LaMgCuSn2 (space group I-4m2)
functional: DFT (r2SCAN)
La 5d PDOS per atom integrated over occupied states: 2.2
centroid of the occupied La 5d PDOS (E$_{F}$ = 0): -2.39 eV
La 4f PDOS per atom integrated over occupied states: 0.2
centroid of the occupied La 4f PDOS (E$_{F}$ = 0): -1.50 eV
Cu 3d PDOS per atom integrated over occupied states: 9.8
centroid of the occupied Cu 3d PDOS (E$_{F}$ = 0): -3.23 eV

Am1 Fr2 O12 Te3 (space group R$\bar{3}$m)
functional: DFT (r2SCAN)
Am 6d PDOS per atom integrated over occupied states: 1.4
VBM-referenced center of mass of the occupied Am 6d partial DOS: -3.96 eV
Am 5f PDOS per atom integrated over occupied states: 5.9
VBM-referenced center of mass of the occupied Am 5f partial DOS: -1.04 eV
Te 5s PDOS per atom integrated over occupied states: 0.7
VBM-referenced center of mass of the occupied Te 5s partial DOS: -10.45 eV

La5Rh2Ge5 (space group C2/m)
functional: DFT (r2SCAN)
Ge 4s PDOS per atom integrated over occupied states: 1.4
centroid of the occupied Ge 4s PDOS (E$_{F}$ = 0): -8.17 eV
Ge 4p PDOS per atom integrated over occupied states: 2.8
centroid of the occupied Ge 4p PDOS (E$_{F}$ = 0): -2.03 eV

KB$_{5}$O$_{7}$(OH)$_{2}$·H$_{2}$O (space group P2$_{1}$/c)
functional: r2SCAN+rVV10
O 2p PDOS per atom integrated over occupied states: 4.9
VBM-referenced center of mass of the occupied O 2p partial DOS: -2.80 eV

intermetallic YPdAuZn (space group R3m)
functional: DFT (r2SCAN)
Zn 3d PDOS per atom integrated over occupied states: 10
centroid of the occupied Zn 3d PDOS (E$_{F}$ = 0): -7.51 eV

thallium plutonium titanium sulfide (Tl$_{4}$Pu$_{3}$TiS$_{8}$) (space group R$\bar{3}$m)
functional: r2SCAN+rVV10
Tl 6s PDOS per atom integrated over occupied states: 1.9
VBM-referenced center of mass of the occupied Tl 6s partial DOS: -5.27 eV
Tl 6p PDOS per atom integrated over occupied states: 0.9
Pu 6d PDOS per atom integrated over occupied states: 2.1
Pu 5f PDOS per atom integrated over occupied states: 5.3
VBM-referenced center of mass of the occupied Pu 5f partial DOS: -0.90 eV

lithium calcium rhodium fluoride (LiCaRhF$_{6}$) (space group P$\bar{3}$1c)
functional: DFT (r2SCAN)
Rh 4d PDOS per atom integrated over occupied states: 7.1
VBM-referenced center of mass of the occupied Rh 4d partial DOS: -1.76 eV
F 2p PDOS per atom integrated over occupied states: 5.7
VBM-referenced center of mass of the occupied F 2p partial DOS: -4.18 eV

B1 Cs1 F4 (space group Pnma)
functional: DFT (r2SCAN)
Cs 5p PDOS per atom integrated over occupied states: 6.0
VBM-referenced center of mass of the occupied Cs 5p partial DOS: -3.41 eV
B 2p PDOS per atom integrated over occupied states: 0.8
VBM-referenced center of mass of the occupied B 2p partial DOS: -3.91 eV
F 2p PDOS per atom integrated over occupied states: 5.6
VBM-referenced center of mass of the occupied F 2p partial DOS: -1.68 eV

copper cadmium iron oxide (Cu$_{3}$CdFe$_{4}$O$_{12}$) (space group Im$\bar{3}$)
functional: r2SCAN+U
O 2p PDOS per atom integrated over occupied states: 5.1
centroid of the occupied O 2p PDOS (E$_{F}$ = 0): -3.26 eV

intermetallic SrZn (space group Cmcm)
functional: DFT (r2SCAN)
Zn 3d PDOS per atom integrated over occupied states: 10
centroid of the occupied Zn 3d PDOS (E$_{F}$ = 0): -7.34 eV

barium ruthenium oxide (Ba$_{2}$Ru$_{3}$O$_{8}$) (space group C2/m)
functional: DFT (r2SCAN)
Ba 5p PDOS per atom integrated over occupied states: 5.9
VBM-referenced center of mass of the occupied Ba 5p partial DOS: -12.20 eV
Ru 4d PDOS per atom integrated over occupied states: 5.9
VBM-referenced center of mass of the occupied Ru 4d partial DOS: -3.43 eV
O 2p PDOS per atom integrated over occupied states: 4.9
VBM-referenced center of mass of the occupied O 2p partial DOS: -4.22 eV

C$_{10}$H$_{14}$CuN$_{2}$O$_{6}$Se (space group P$\bar{1}$)
functional: r2SCAN+rVV10
N 2p PDOS per atom integrated over occupied states: 3.4
VBM-referenced center of mass of the occupied N 2p partial DOS: -5.14 eV
H 1s PDOS per atom integrated over occupied states: 0.5
VBM-referenced center of mass of the occupied H 1s partial DOS: -6.58 eV
Cu 3d PDOS per atom integrated over occupied states: 9.2
VBM-referenced center of mass of the occupied Cu 3d partial DOS: -2.04 eV

chromium iridium boride (Cr$_{2}$IrB$_{2}$) (space group Cmcm)
functional: DFT (r2SCAN)
Cr 3d PDOS per atom integrated over occupied states: 5.1
centroid of the occupied Cr 3d PDOS (E$_{F}$ = 0): -2.64 eV
Ir 5d PDOS per atom integrated over occupied states: 7.8
centroid of the occupied Ir 5d PDOS (E$_{F}$ = 0): -4.23 eV
B 2p PDOS per atom integrated over occupied states: 2.6
centroid of the occupied B 2p PDOS (E$_{F}$ = 0): -5.37 eV

Sc3NiGe2 (space group Pnma)
functional: DFT (r2SCAN)
Ge 4p PDOS per atom integrated over occupied states: 3.5
centroid of the occupied Ge 4p PDOS (E$_{F}$ = 0): -2.54 eV

lutetium copper tungsten oxide (LuCuW$_{2}$O$_{8}$) (space group P2/c)
functional: DFT (r2SCAN)
W 5d PDOS per atom integrated over occupied states: 3.1
VBM-referenced center of mass of the occupied W 5d partial DOS: -6.68 eV
O 2p PDOS per atom integrated over occupied states: 4.9
VBM-referenced center of mass of the occupied O 2p partial DOS: -5.20 eV

intermetallic Mg$_{2}$In$_{6}$Sn (space group C2/m)
functional: DFT (r2SCAN)
Sn 5p PDOS per atom integrated over occupied states: 3.0
centroid of the occupied Sn 5p PDOS (E$_{F}$ = 0): -2.64 eV